DFT results

The (100) facet of Ga2 Hf1 Ti2 (No. 127) (10.8 Å slab) was studied in SG4 (remark: doubtful: it includes the strain energy of another functional's geometry), where its γ<sub>surf</sub> equals 2.32 J m-2. Within vdW-DF-C09, the (100) facet of Pt2 Ti1 Zn2 (No. 12) (9.2 Å slab) (remark: doubtful: it includes the strain energy of another functional's geometry) is found to have a γ<sub>surf</sub> of 2.41 J m-2. Within HISS, the (11-20) facet of Cs1 La1 Te2 (No. 160) (9.3 Å slab) (remark: doubtful: it includes the strain energy of another functional's geometry) is found to have a γ<sub>surf</sub> of 0.40 J m-2. Within HSEsol, the (100) facet of Co2 Fe3 Mn1 (No. 65) (7.9 Å slab) (remark: doubtful: it includes the strain energy of another functional's geometry) is found to have a γ<sub>surf</sub> of 2.20 J m-2. Within PBEsol, the (010) facet of ferrous pyrophosphate (Fe<sub>2</sub>P<sub>2</sub>O<sub>7</sub>) (No. 12) (11.9 Å slab) (remark: doubtful: the cells may differ in a second way, such as a distortion that only some of them made, so their differences needn't come from the stated change) is found to have a γ<sub>surf</sub> of 0.37 J m-2. Within r2SCAN, the (010) facet of Pb3 S2 Se1 (No. 15) (6.3 Å slab) is found to have a γ<sub>surf</sub> of 0.61 J m-2. The (101) facet of Cu2 Pd1 Sc2 (No. 127) (12.3 Å slab) was studied in HSEsol (remark: doubtful: it includes the strain energy of another functional's geometry), where its γ<sub>surf</sub> equals 1.38 J m-2. The (10-10) facet of Al3 Au1 Pt2 Zr3 (No. 189) (17.7 Å slab) was studied in HSE06 (remark: doubtful: it includes the strain energy of another functional's geometry), where its γ<sub>surf</sub> equals 2.14 J m-2. The (110) facet of Co1 Ga1 Li1 Ta1 (No. 216) (6.2 Å slab) was studied in r2SCAN, where its γ<sub>surf</sub> equals 2.21 J m-2. Within PBEsol+SOC, the (110) facet of Au2 Ni1 (No. 139) (4.0 Å slab) is found to have a γ<sub>surf</sub> of 1.57 J m-2. The (110) facet of Pt5 Zn4 Zr1 (No. 123) (8.2 Å slab) was studied in HSE06 (remark: doubtful: it includes the strain energy of another functional's geometry), where its γ<sub>surf</sub> equals 1.60 J m-2. Within r2SCAN+SOC, the (001) surface of VMoRu (P4/nmm) (9.2 Å film) (remark: doubtful: it includes the strain energy of another functional's geometry) is found to have a γ<sub>surf</sub> of 2.12 J m-2. The (010) facet of copper indium sulfide (CuInS<sub>2</sub>) (No. 33) (15.5 Å slab) was studied in LDA (remark: doubtful: it includes the strain energy of another functional's geometry), where its γ<sub>surf</sub> equals 0.57 J m-2. The (110) facet of Ag5 Bi1 Mg4 (No. 123) (9.5 Å slab) was studied in r2SCAN+D4+SOC (remark: doubtful: it includes the strain energy of another functional's geometry), where its γ<sub>surf</sub> equals 0.80 J m-2. Within MACE-MPA-0 (machine-learned potential), the (101) facet of In2 La1 Pd4 (No. 139) (4.4 Å slab) is found to have a γ<sub>surf</sub> of 0.89 J m-2. Within PET-OMAD-S (machine-learned potential), the (100) facet of Bi2 S1 Se2 (No. 62) (11.5 Å slab) is found to have a γ<sub>surf</sub> of 0.15 J m-2.